First-principles data

r2SCAN meta-GGA predicts that Mg3Pt (space group P63/mmc) has a crystal density of 5.88 g/cm3, an energy relative to competing phases of 17 meV per atom, a cohesive energy of 3.31 eV/atom and a DOS at EF of 0.48 per eV per atom. DFT (PBE) predicts that RhSb2 (space group Pnnm) has a crystal density of 8.47 g/cm3, an energy relative to competing phases of 19 meV per atom, a cohesive energy of 4.13 eV/atom and a DOS at EF of 0.25 per eV per atom. Experiment gives RhSb2 (P21/c) a density of 8.89 g/cm³ (X-ray). r2SCAN meta-GGA predicts that triclinic TlSr2PoO6 (space group P-1, No. 2) has a crystal density of 7.48 g/cm3, a cohesive energy of 4.34 eV/atom and a DOS at EF of 0.065 per eV per atom. r2SCAN+U gives monoclinic Mo7O(P2O7)6 (space group Pm, No. 6) a crystal density of 3.35 g/cm3 and an energy relative to competing phases of 36 meV per atom. r2SCAN meta-GGA gives orthorhombic intermetallic La3Co (space group Pnma, No. 62) a crystal density of 6.60 g/cm3, a cohesive energy of 4.15 eV/atom and a DOS at EF of 0.94 per eV per atom. r2SCAN meta-GGA predicts that NaBrF4 (space group I4/mcm) has a crystal density of 3.50 g/cm3, an energy relative to competing phases of -80 meV per atom and a cohesive energy of 2.66 eV/atom. r2SCAN meta-GGA gives tetragonal intermetallic AuIn2 (space group I4/mcm, No. 140) a crystal density of 10.64 g/cm3, an energy relative to competing phases of 120 meV per atom, a cohesive energy of 2.93 eV/atom and a DOS at EF of 0.35 per eV per atom. When AuIn2 (Fm-3m) is measured, the density is 10.3 g/cm³. r2SCAN meta-GGA gives NiCuAl2 (space group Fm-3m) a crystal density of 5.97 g/cm3, an energy relative to competing phases of 24 meV per atom, a cohesive energy of 4.40 eV/atom and a DOS at EF of 0.22 per eV per atom. r2SCAN+rVV10 predicts that hexagonal bismuth chloride (BiCl3) (space group P63, No. 173) has a crystal density of 5.10 g/cm3, an energy relative to competing phases of 8 meV per atom and a cohesive energy of 2.80 eV/atom. When BiCl3 (Pna21) is measured, the density is 4.75 g/cm³ (given as specific gravity). When BiCl3 (phase not stated) is measured, the cohesive energy is 2.47 eV per atom (heats of formation). r2SCAN meta-GGA gives rhombohedral Sr5Fe6O18 (strontium iron oxide) (space group R3m, No. 160) a crystal density of 4.95 g/cm3 and a cohesive energy of 5.09 eV/atom. r2SCAN+U+rVV10 gives monoclinic K3Fe2Cl9 (potassium iron chloride) (space group C2, No. 5) a crystal density of 2.64 g/cm3 and an energy relative to competing phases of -4 meV per atom. r2SCAN meta-GGA gives CsAlSe2 (space group C2/c) a crystal density of 3.79 g/cm3. r2SCAN meta-GGA predicts that SrPd2Sn2 (space group I4/mmm) has a crystal density of 7.48 g/cm3, a cohesive energy of 4.02 eV/atom and a DOS at EF of 0.521 per eV per atom. r2SCAN+rVV10 gives orthorhombic potassium trichlorocuprate(I) (K2CuCl3) (space group Pnma, No. 62) a crystal density of 2.75 g/cm3, an energy relative to competing phases of 0 meV per atom and a cohesive energy of 3.39 eV/atom. r2SCAN meta-GGA predicts that trigonal CaMg2P2 (calcium magnesium phosphide) (space group P-3m1, No. 164) (no spin) has a crystal density of 2.32 g/cm3 and a cohesive energy of 3.60 eV/atom. r2SCAN meta-GGA predicts that orthorhombic intermetallic ScVRe (space group Imma, No. 74) (no spin) has a crystal density of 9.34 g/cm3, a cohesive energy of 5.63 eV/atom and a DOS at EF of 1.37 per eV per atom. r2SCAN+U predicts that monoclinic ZnCoGe2O6 (space group C2/c, No. 15) has a crystal density of 5.43 g/cm3 and an energy relative to competing phases of 38 meV per atom. r2SCAN meta-GGA predicts that hexagonal Hf5NiSb3 (hafnium nickel antimonide) (space group P63/mcm, No. 193) has a crystal density of 12.17 g/cm3, a cohesive energy of 5.48 eV/atom and a DOS at EF of 0.60 per eV per atom. r2SCAN meta-GGA predicts that orthorhombic intermetallic Mn2Ir (space group Cmcm, No. 63) has a crystal density of 12.10 g/cm3, an energy relative to competing phases of -9 meV per atom, a cohesive energy of 4.93 eV/atom and a DOS at EF of 0.45 per eV per atom. r2SCAN meta-GGA gives hexagonal intermetallic Zr3Ti4Al2 (space group P63/mmc, No. 194) a crystal density of 5.04 g/cm3, an energy relative to competing phases of 88 meV per atom, a cohesive energy of 4.96 eV/atom and a DOS at EF of 0.74 per eV per atom. r2SCAN meta-GGA predicts that trigonal Li4ZnF6 (lithium zinc fluoride) (space group P-31m, No. 162) has a crystal density of 3.45 g/cm3 and a cohesive energy of 4.15 eV/atom. r2SCAN+rVV10 predicts that CsRb2YBr6 (space group P21) has a crystal density of 3.71 g/cm3, an energy relative to competing phases of 24 meV per atom and a cohesive energy of 3.67 eV/atom. HSEsol predicts that hexagonal SrAuP (strontium gold phosphide) (space group P63/mmc, No. 194) has a crystal density of 7.81 g/cm3 and an energy relative to competing phases of -129 meV per atom. r2SCAN meta-GGA predicts that CaMn3Ru3P4 (space group P-6m2) has a crystal density of 6.73 g/cm3, a cohesive energy of 4.76 eV/atom and a DOS at EF of 0.355 per eV per atom. r2SCAN meta-GGA predicts that cubic intermetallic Eu2RhPd (space group Fm-3m, No. 225) has a crystal density of 9.58 g/cm3, an energy relative to competing phases of 92 meV per atom, a cohesive energy of 3.96 eV/atom and a DOS at EF of 2.04 per eV per atom. r2SCAN+D4 predicts that monoclinic YCuCl4 (yttrium copper chloride) (space group Pc, No. 7) has a crystal density of 3.28 g/cm3 and an energy relative to competing phases of 76 meV per atom. r2SCAN meta-GGA predicts that rhombohedral Bi2Cu8S9 (bismuth copper sulfide) (space group R-3m, No. 166) has a crystal density of 5.62 g/cm3, a cohesive energy of 3.56 eV/atom and a DOS at EF of 0.525 per eV per atom. r2SCAN meta-GGA predicts that monoclinic KPt4SbTe3 (space group C2/m, No. 12) has a crystal density of 8.45 g/cm3, an energy relative to competing phases of 85 meV per atom, a cohesive energy of 4.14 eV/atom and a DOS at EF of 0.43 per eV per atom. r2SCAN meta-GGA gives monoclinic Sr2YOsO6 (strontium yttrium osmium oxide) (space group P21/c, No. 14) a crystal density of 6.63 g/cm3, an energy relative to competing phases of -58 meV per atom and a cohesive energy of 6.04 eV/atom. r2SCAN+U predicts that K3FeO5 (space group I4/mcm) has a crystal density of 2.77 g/cm3 and an energy relative to competing phases of 141 meV per atom. r2SCAN meta-GGA gives rhombohedral intermetallic HgIn6Bi2 (space group R-3m, No. 166) a crystal density of 8.56 g/cm3, a cohesive energy of 2.14 eV/atom and a DOS at EF of 0.42 per eV per atom. r2SCAN meta-GGA predicts that NaAlSiO4 (space group P-6) has a crystal density of 3.89 g/cm3, an energy relative to competing phases of 190 meV per atom and a cohesive energy of 5.74 eV/atom. Experiment gives NaAlSiO4 (nepheline, P63) a density of 2.62 g/cm³.